First-principles data

At the HISS level, a defect pair of Ge at the Al position and the N vacancy (Ge_Al–V_N) in w-aluminum nitride (net spin 0 μB at charge 0 and 1 μB at charge -1, in a metastable form at charge 0) (remark: one charge is never the lowest (negative U); such values missed their lab check) shows an E_em for electron capture at q = 0 (vertical, if radiative) of 0.46 eV, a vertical optical ionization energy, electron to the conduction band, initial charge state -1 of 2.15 eV, a vertical emission energy for radiative capture of a hole by the defect in charge state -1 of 4.47 eV and a vertical excitation energy from the VBM to the defect level, initial charge state 0 of 6.15 eV.